According to DFT-PBEsol, MnCo3B2 in Fmm2 has a N(E) within ~0.4 eV of E<sub>F</sub> of 0.879 states/eV per atom, a spin polarization ratio near the Fermi energy of -22.34 % and a maximum local spin moment of 2.216 μB. At the DFT-PBEsol level, a neutral missing zinc atom (next to 8 Rh, 1 Sb and 5 Zn) in Rh<sub>4</sub>SbZn<sub>3</sub> in I4/mmm (cell size N<sub>atoms</sub> = 32) shows a N(E) within ~0.4 eV of E<sub>F</sub> of 0.310 states/eV per atom. According to DFT-r2SCAN, AsPScTi<sub>3</sub> in Amm2 has a N(E) within ~0.4 eV of E<sub>F</sub> of 0.752 states/eV per atom and a mixing energy relative to ScTi<sub>3</sub>As<sub>2</sub> and ScTi<sub>3</sub>P<sub>2</sub> in the I4mm structure of 8.257 meV per atom. At the DFT-r2SCAN level, a lutetium atom occupying a scandium lattice site (next to 8 Co) in Co<sub>3</sub>RuSc<sub>4</sub> in P4/mmm (1/16 substitution) (remark: doubtful) shows a N(E) within ~0.4 eV of E<sub>F</sub> of 0.488 states/eV per atom. At the DFT-PBEsol level, Zr5SnSb2 in C2/c shows a N(E) within ~0.4 eV of E<sub>F</sub> of 0.781 states/eV per atom. According to GAM, CoNi<sub>3</sub>Si<sub>4</sub> in R3 has a N(E) within ~0.4 eV of E<sub>F</sub> of 0.312 states/eV per atom. According to AM05, a hafnium atom occupying a tantalum lattice site (next to 7 Mo, 4 Ta and 3 W) in Mo<sub>3</sub>Ta<sub>4</sub>W<sub>2</sub> in P-3m1 (with 25% hafnium) has a N(E) within ~0.4 eV of E<sub>F</sub> of 0.795 states/eV per atom. According to optB88-vdW, Si substituting for C (next to 3 Ta and 3 V) in HfTaVC2 in R3m (1 in 14) has a N(E) within ~0.4 eV of E<sub>F</sub> of 0.495 states/eV per atom. At the DFT-r2SCAN level, a neutral missing platinum atom in Co<sub>2</sub>NiPt<sub>3</sub> in P-3 (cell size N<sub>atoms</sub> = 36) shows a N(E) within ~0.4 eV of E<sub>F</sub> of 0.907 states/eV per atom, a spin polarization ratio near the Fermi energy of -59.46 %, a total spin magnetic moment of the cell of 34.4 μB and a maximum local spin moment of 2.136 μB. At the DFT-HSE06 level, BiMg<sub>6</sub>Sn<sub>5</sub> in Immm shows a N(E) within ~0.4 eV of E<sub>F</sub> of 0.392 states/eV per atom. According to r2SCAN+SOC, a bromine atom occupying a tellurium lattice site (next to 3 Ag and 3 Sb) in Ag<sub>4</sub>GeSb<sub>3</sub>Te<sub>8</sub> in R-3m (1/16 substitution) has a N(E) within ~0.4 eV of E<sub>F</sub> of 0.257 states/eV per atom. According to DFT-r2SCAN, W substituting for Zr in ZrNi4P2 in P42/mnm (1 in 4) has a N(E) within ~0.4 eV of E<sub>F</sub> of 0.666 states/eV per atom. According to BEEF-vdW, a neutral N interstitial in Ba3Ir4In4 in I-42m (33-atom cell) has a N(E) within ~0.4 eV of E<sub>F</sub> of 0.650 states/eV per atom. According to GAM, a neutral missing magnesium atom (site 1 of 3) in Ir<sub>4</sub>Mg<sub>3</sub>Zr in P4/mmm (cell size N<sub>atoms</sub> = 32) has a N(E) within ~0.4 eV of E<sub>F</sub> of 0.535 states/eV per atom. At the SOGGA level, a neutral missing gold atom in AuCu<sub>7</sub> in Fm-3m (cell size N<sub>atoms</sub> = 32) shows a N(E) within ~0.4 eV of E<sub>F</sub> of 0.316 states/eV per atom. At the DFT-PBEsol level, neutral antisite nickel on the tellurium sublattice (5-fold site) in AlNi<sub>6</sub>Te<sub>2</sub> in Cm (cell size N<sub>atoms</sub> = 36) shows a N(E) within ~0.4 eV of E<sub>F</sub> of 0.983 states/eV per atom, a spin polarization ratio near the Fermi energy of -8.90 %, a total spin magnetic moment of the cell of 1.217 μB and a maximum local spin moment of 0.681 μB. At the DFT-r2SCAN level, a boron atom occupying an oxygen lattice site (site 2 of 2) in KNb<sub>2</sub>O<sub>6</sub>Sr in Cmmm (1/18 substitution) shows a N(E) within ~0.4 eV of E<sub>F</sub> of 0.198 states/eV per atom. At the DFT-r2SCAN level, CoGaPdTi in F-43m shows a N(E) within ~0.4 eV of E<sub>F</sub> of 0.359 states/eV per atom, a spin polarization ratio near the Fermi energy of 30.81 % and a maximum local spin moment of 1.591 μB. At the DFT-HSE06 level, a neutral missing zinc atom in Ge<sub>2</sub>O<sub>6</sub>SnZn in R3 (cell size N<sub>atoms</sub> = 40) shows a N(E) within ~0.4 eV of E<sub>F</sub> of 0.037 states/eV per atom. According to DFT-HSE06, CrS<sub>6</sub>Ta<sub>2</sub> in C2/m has a N(E) within ~0.4 eV of E<sub>F</sub> of 0.212 states/eV per atom, a spin polarization ratio near the Fermi energy of -41.24 % and a maximum local spin moment of 2.834 μB. At the HSE12 level, Si substituting for In in Ni3In in P63/mmc (1 in 6) shows a N(E) within ~0.4 eV of E<sub>F</sub> of 0.231 states/eV per atom, a spin polarization ratio near the Fermi energy of -8.12 % and a maximum local spin moment of 0.832 μB. At the r2SCAN+SOC level, an indium atom occupying an aluminum lattice site (site 1 of 3) in Al<sub>4</sub>Au<sub>3</sub>Ca<sub>2</sub>Mg in C222 (1/12 substitution) shows a N(E) within ~0.4 eV of E<sub>F</sub> of 0.461 states/eV per atom. At the SCAN+rVV10 level, a chlorine atom occupying a sulfur lattice site (next to 1 Nb and 2 Ta) in Nb<sub>2</sub>S<sub>8</sub>TaW in Pmm2 (1/16 substitution) shows a N(E) within ~0.4 eV of E<sub>F</sub> of 0.405 states/eV per atom. At the r2SCAN+SOC level, a hafnium atom occupying a titanium lattice site (6-fold site) in C<sub>3</sub>GeTi<sub>4</sub> MAX phase (with 12.5% hafnium) shows a N(E) within ~0.4 eV of E<sub>F</sub> of 0.273 states/eV per atom. According to DFT-r2SCAN, CuNiSn<sub>2</sub> in Pmma has a N(E) within ~0.4 eV of E<sub>F</sub> of 0.461 states/eV per atom. According to HSE03, Hf substituting for Zr (next to 6 N) in Zr3Ti3C2N4 in Pmm2 (16.7% Hf) has a N(E) within ~0.4 eV of E<sub>F</sub> of 0.282 states/eV per atom. At the r2SCAN+rVV10 level, a gold atom occupying a cobalt lattice site in hexagonal CoGeMn (1/12 substitution) shows a N(E) within ~0.4 eV of E<sub>F</sub> of 0.450 states/eV per atom, a spin polarization ratio near the Fermi energy of -14.07 % and a maximum local spin moment of 3.728 μB. According to DFT-HSE06, AsBa<sub>4</sub> in I4/m has a N(E) within ~0.4 eV of E<sub>F</sub> of 0.733 states/eV per atom. At the DFT-PBEsol level, Nb3Hg2 in I4/mmm shows a N(E) within ~0.4 eV of E<sub>F</sub> of 0.637 states/eV per atom, a Hill shear modulus of 47.57 GPa, an isotropic Young's modulus in the Voigt–Reuss–Hill (VRH) scheme of 127.8 GPa, an isotropic Poisson ratio (VRH) of 0.343, a speed of sound (longitudinal, polycrystalline) of 4.056 km s⁻¹ and a speed of sound (shear waves, polycrystal) of 1.982 km s⁻¹. At the HSE03 level, VNb2TaC4 in P4/mmm (remark: doubtful: the cells may differ in a second way, such as a distortion that only some of them made, so their differences needn't come from the stated change) shows a N(E) within ~0.4 eV of E<sub>F</sub> of 0.388 states/eV per atom. At the vdW-DF-C09 level, Hf3ZrN in Pm-3m shows a N(E) within ~0.4 eV of E<sub>F</sub> of 0.828 states/eV per atom. According to DFT-r2SCAN, Ca<sub>8</sub>Pd<sub>6</sub>Sr in R-3 has a N(E) within ~0.4 eV of E<sub>F</sub> of 0.436 states/eV per atom.